Simulation summary

Crystal & Space group & System & Method & Remark & Result \\
\hline
Si3N4 capped with SiO2 & - & Si atom (bonded to 2 O at 1.63 to 1.66 Å, 1 N at 1.72 Å and 1 Si at 2.30 Å; 1.4 Å from the defect's centre; 0.5 Å into the amorphous SiO2 from the interface) at an O vacancy (charge 0; 0.2 Å into the amorphous SiO2 from the interface) in a stack & HSE06 ΔSCF & atoms' shifts narrowly missed their lab check; one small model of the interface; the frozen core made Si's shifts 12% too large in test molecules & core-level Si 2p binding-energy shift (relative to the same atom without the defect) -0.94 eV \\
aqueous Ge–O bond hydrolysis in the SiGe oxide cluster model Ge(OH)3-OSiH3 & - & 1 additional explicit water molecule(s), neat water, associative pathway & ωB97M-V/C-PCM//B3LYP-D4 & this method missed its lab check; in ωB97M-V/SMD it lies below a neighboring minimum, so is no barrier from that side & Gibbs energy of the first transition state relative to the separated reactants (Ge-O forms, 25 °C) 22.1 kJ/mol \\
the reaction SiH3CH3* → CH3* + SiH3* on Si-terminated TaSi2(10-12) precovered with 15.7 F per nm² & - & 1.53 nm² cell & r²SCAN+rVV10//rev-vdW-DF2 & the same calculation in rev-vdW-DF2 missed its lab check on clean surfaces' barriers; the layer has a lower arrangement that the search missed; the barrier may be too high, as the path starts above the reactants' lowest state; the surface itself rearranges; counts from the reactant's rearranged layer; the top may be too high, as its layer is in a higher form than the reactant's; the search may have missed a lower arrangement of the layer; may include a further rebuilding of the surface; the clean surface's value is doubtful & energy of the transition state less that on the clean surface, both relative to the gas 0.88 eV \\
8-formula-unit KTaO3 perovskite supercell with 2 Na substituted for K & - & one special quasirandom structure, stress-free & GGA-PBEsol & not checked against measurements & energy relative to 0.75 perovskite KTaO3 + 0.25 perovskite NaTaO3 22.9 meV per formula unit \\
cubic Si & Fd-3m & argon interstitial at the 30° Shockley partial, Burgers vector 1/6⟨112⟩, line along ⟨110⟩, glide plane (111), core structure: glide set, with its core atoms paired along the line, one defect per 15.4 Å of line & dielectric-dependent r²SCAN hybrid on r²SCAN geometries & the same calculation in r2SCAN missed its lab check & binding energy to the dislocation (positive if they attract, charge 0) 4.22 eV \\
H-covered Ge(111) & - & reaction SnCl2(g) + H* → SnHCl2* (insertion in a surface bond) at a surface Ge atom, 1.25 nm² cell & HSE06-D3(BJ)//r²SCAN+rVV10 with a ωB97M-V cluster correction & not checked against measurements & activation barrier (from the adsorbed state) 1.45 eV; transition-state energy (relative to the separated reactants) 0.86 eV; reverse barrier 1.62 eV; overall barrier (largest rise from any state to a later one) 1.45 eV \\
step TiF2* + H* → TiF* + HF* on the C54 TiSi2(131) surface terminated by Si/Ti (setting a < b < c) & - & - & harmonic transition-state theory on r²SCAN+rVV10//rev-vdW-DF2 & the same calculation in rev-vdW-DF2 missed its lab check on barriers & log10 of the forward rate constant in s⁻¹ (200 °C, per site at unit coverages) -15.9; log10 of the forward rate constant in s⁻¹ (300 °C, per site at unit coverages) -10.7; log10 of the forward rate constant in s⁻¹ (400 °C, per site at unit coverages) -7.1; log10 of the backward rate constant in s⁻¹ (300 °C, per site at unit coverages) 9.8 \\
product complex of the gas-phase ligand exchange Mo(N(CH3)2)4 + AlH3 → MoH(N(CH3)2)3 + AlH2(N(CH3)2) & - & multiplicity = 1 & ωB97X-D3(BJ) & - & entropy at 298 K and 1 bar relative to the separated reactants -172.4 J/(mol K); N-Al distance (additional bond between the two reactants) 1.91 Å; N-Al Mayer bond order (additional bond between the two reactants) 0.67; total Hirshfeld charge on the first reactant's atoms 0.22 e \\
P21/c monoclinic phase of ZrO2 with Si dopants on 3.12% of cation sites and Ce co-dopants on 3.12% & - & fully relaxed, single Zr30SiCeO64 SQS & GGA-PBEsol & - & mean static permittivity (at fixed strain) 20.4; lowest principal static permittivity (at fixed strain) 17.3; middle principal static permittivity (at fixed strain) 20.8; highest principal static permittivity (at fixed strain) 23.0 \\
SiO2 on Si(001) with in-plane εxx = εyy = +1.5% (tensile) & - & Si atom (bonded to 2 O at 1.62 to 1.66 Å and 2 Si at 2.37 to 2.42 Å; 3.8 Å from the defect's centre; 2.1 Å into the Si from the interface) at a Si vacancy (charge -1; spin moment 1 μB; 2.1 Å into the Si from the interface) in a stack & HSE06 ΔSCF & atoms' shifts narrowly missed their lab check; one small model of the interface; the mean of any spin-split line; atoms move off their sites; the frozen core made Si's shifts 12% too large in test molecules & core-level Si 2p binding-energy shift (relative to the mean line inside the Si without the defect) 1.21 eV \\
amorphous SiO2 with 4.1 OH per nm² & - & Si atom (in a molecule with no bond to the surface; bonded to F and 3 C) of intact adsorbed SiMe3F, coverage 0.69 per nm² & HSE06 ΔSCF on r²SCAN+rVV10 geometries & not checked against measurements; one small patch, and a learned potential made the glass; the surface is metastable, as it has a lower form & core-level Si 2p3/2 binding-energy shift (relative to Si bonded to F and 3 C in gaseous SiMe3F) -0.47 eV \\
bare Ru(0001) & - & band of the symmetric Ru-Mo stretch of Mo bonded to three Cl and four Ru (mixed with the motion of the slab's own bonds; Mo-Cl stretch of Cl bonded to Mo and Ru; one mode per cell) at the reacting site after the step MoCl4* → MoCl3* + Cl* (earlier: MoCl5 dissociates at its bond to Cl), 1.0 nm² cell & GGA-PBEsol & the product may have lower forms & mean length of the stretching bonds 2.231 Å \\
gaseous Rh(NH2)2F4 & - & - & ωB97X-D3(BJ) & - & dipole moment 0.00 D \\
beta-Si3N4 & - & substitutional oxygen on the nitrogen site adjacent to substitutional aluminum on the silicon site, on N bonded to 3 Si at 1.73 Å on average, magnetization 1 μB per cell at charge -1 and 0 μB per cell at charge -2 & HSE & one charge is never the lowest (negative U); the pair isn't bound at some charges & transition level above valence band (-1/-2) 4.14 eV; transition level below conduction band (-1/-2) 1.62 eV \\
O interstitial in amorphous In-Ga-Zn-O (In:Ga:Zn = 1:3:6) & - & at a site where it rests at charge 0 as a peroxide ion, with O bonded to Ga at 1.94 Å, Ga at 1.97 Å, Zn at 2.35 Å, and O bonded to Zn at 2.06 Å, Zn at 2.32 Å, Zn at 2.49 Å & r²SCAN & a learned potential made the glass; not checked against measurements, and a related check on crystals missed; a single hole may be bound too weakly; one site in one model; a lower form of another sort isn't counted; the holes would rather be in the valence band & effective correlation energy U -0.48 eV \\
Mn on the Si site at the Si-terminated CoSi2(111)/Si-terminated 3C-SiC(111) coincidence interface & - & one solute atom per 1.10 nm², with SiC strained 1.5% and 1.5% to fit a 9:13 surface-cell match at 13.9° rotation & RPBE & the same calculation in r2SCAN missed its lab check; an idealized interface, with no sites tried inside the SiC & Rice-Wang change in the work of separation per solute atom (negative if embrittling) (solute on the CoSi2 fracture surface) -0.38 eV \\
AlCl3(a) → AlCl2(a) + Cl(a) on Al-terminated Al3Ti(110) predosed to a coverage of 6.4 I atoms/nm² & - & A = 1.4 nm² & harmonic transition-state theory on RPBE//rev-vdW-DF2 & the layer has a lower arrangement that the search missed; the saddle has no imaginary mode on a rigid slab; getting through the layer probably has a higher barrier; the saddle is mainly another motion than the bond's breaking; may be too fast, as any rise to the separated fragments isn't counted & log10 of the reaction probability per collision from the gas (300 °C, if the layer doesn't block it) -26.3 \\
AlN (wurtzite), Mg content 16.7% and Ti content 16.7% of cation sites & - & Al32Mg8Ti8N48 SQS (one configuration), (0001) film strained biaxially by +1%, homogeneous +P to -P or reverse switching through the layered hexagonal structure & r²SCAN+rVV10 & not checked against measurements & switching barrier 185.3 meV per formula unit; energy of the reversed state relative to the start, with the dopants left in place -1.5 meV per formula unit; spontaneous polarization (half the charge switched along c) 118.8 μC/cm² \\
monoclinic InGaZnO4 & P2/m & antisite zinc on the gallium sublattice adjacent to substitutional nitrogen on the oxygen site, with an ordered cation distribution, O site with local environment 2 Ga + 2 Zn, mean neighbour distance 1.99 Å, net spin moment 2 μB when the charge is 0 and 1 μB when it is -1, in a metastable geometry when it is -1 & DD-r²SCAN & one charge is never the lowest (negative U); the pair isn't bound at some charges; from an extrapolated curve; such barriers missed their lab check, and real ones can be far lower & classical capture barrier from the configuration-coordinate curves (hole capture at charge -1) 0.45 eV \\
Tm:Hf0.5Zr0.5O2 in the antipolar Pbca phase, 6.25 cation% Tm, with compensating V_O on 1.56% of O sites & - & fully relaxed, single Hf15Zr15Tm2O63 SQS & HSE06 on r²SCAN+rVV10 geometries & not checked against measurements & energy relative to the polar Pca21 phase -7.0 meV per formula unit \\
alpha-Al2O3 & - & substitutional nitrogen on the oxygen site adjacent to substitutional gallium on the aluminum site, charge +2, spin 1/2, about C1 symmetry, nucleus: Al with 5 O at 1.84 to 1.98 Å and 1 N at 1.96 Å, 1.96 Å from the atom with the most spin & PBEsol on HSE06 geometries & - & quadrupole coupling eQVzz/h of ²⁷Al 4.40 MHz; net spin on the atom (in its Voronoi cell) -0.003 electrons \\
amorphous ternary oxide containing indium and gallium in a mole ratio of 3 to 1 & - & In atom (bonded to 5 O at 2.06 to 2.16 Å) (the lower in coupling of 2 such), sample 7, generated by quenching, no defect introduced & HSE06 on r²SCAN geometries & such values missed their lab check, which had only other elements; a learned potential made the glass & quadrupole coupling C_Q of ¹¹⁵In 189 MHz \\
amorphous ternary oxide containing indium and zinc in a mole ratio of 5 to 1 & - & In atom (with a share of the trapped electrons; neighbours O at 2.10, 2.17 and 2.23 Å; nearest metal Zn at 2.71 Å; 3.84 Å from the defect) at interstitial H (charge -1; as a hydroxyl; nearest metals Zn at 2.4 Å, Zn at 2.4 Å, Zn at 2.5 Å, In at 2.5 Å and In at 3.1 Å) & LAK ΔSCF on r²SCAN geometries & not checked against measurements; a learned potential made the glass; metals trap two of the electrons, and in HSE06 such forms are almost never as stable as charge +1; includes a lasting rearrangement of the glass; without the cell's charged background, about 0.2 eV higher per unit of positive charge & core-level In 3d binding-energy shift (relative to its element's mean in the defect-free film) -0.08 eV \\
interstitial Rh in amorphous TiSi2O6 & - & net charge -1, Fermi energy at midgap, cell average over ground-state sites & DD-PBE0 on r²SCAN geometries & not checked against measurements; a learned potential made the glass & solution energy (against a free Rh atom) 0.31 eV \\
cubic InAl3P4 & P-43m & silicon at an interstitial site, ordered compound, μi set to the pure elements & r²SCAN with HSE06 band edges & a lower state may be missing; not checked against measurements & formation energy with Fermi level in mid gap 3.86 eV; most stable charge with Fermi level in mid gap 2 e \\
HfZrO4 & Pc & Al on Zr's site next to La on Zr's site, polar orthorhombic phase, Hf and Zr in alternate (001) planes, charge -1, spin 1/2, about C1 symmetry & DD-PBE0 on HSE06 geometries & this charge is never the stable one & net spin on all the Al atoms -0.01 electrons; net spin on all the Hf atoms -0.01 electrons; net spin on all the La atoms 0.02 electrons; net spin on all the O atoms 1.00 electrons; net spin on all the Zr atoms -0.01 electrons \\
Si0.5Ge0.5(100) decorated with OH on each dimer's Si atom and H on its Ge atom, zigzag along the row & - & band of the bend of GeH bonded to three Si (2 modes per cell) at the reacting site after the step O-H* + MoO2Cl2 → O-MoO2Cl* + HCl, simulation cell of 1.2 nm² & rev-vdW-DF2 & one random arrangement of the alloy; the product may have lower forms & harmonic wavenumber (intensity-weighted mean) 537 cm-1 \\
hexagonal Ti5Si3 & P6_3/mcm & one Br atom captured by the Ti monovacancy, most stable of the nonequivalent Ti vacancy sites, Br with 5 Ti and 3 Si neighbors & r²SCAN & rough, from a coarse k-mesh & relaxation volume 12.0 Å³ \\
the Σ67 (337)[1-10] symmetric tilt grain boundary in rock-salt MgO & - & - & r²SCAN & - & shortest Mg-Mg distance 2.58 Å; shortest Mg-O distance 1.98 Å; shortest O-O distance 2.61 Å \\
alpha-GeSe & Pnma & interstitial Pd & r²SCAN+rVV10 & - & Bader charge of the Pd atom (defect charge +2) -0.08 e; Bader charge of the Pd atom (defect charge +1) -0.13 e; Bader charge of the Pd atom (defect charge 0) -0.18 e \\
gas-phase conversion of GeH2F2 to GeHF3 via protonolysis by HF with release of H2 & - & - & ωB97M-V//ωB97X-D3(BJ) & this method missed its lab check on activation energies & activation enthalpy at 298 K (from separated reactants, singlet path) 133.6 kJ/mol \\
HfO2(-111) (monoclinic, hydroxylated, terminal OH 2.3/nm², bridging OH 2.3/nm²) & - & band of the rock of CH3 bonded to Al (mixed with the rock of CH3 bonded to Al and Hf; 2 modes per cell) at the reacting site after the step O-H* + AlMe3 → O-AlMe2* + CH4, simulation cell of 1.3 nm² & r²SCAN+rVV10 & not checked against measurements; the product may have lower forms & infrared intensity (per cell, field normal to the surface) 35 km/mol \\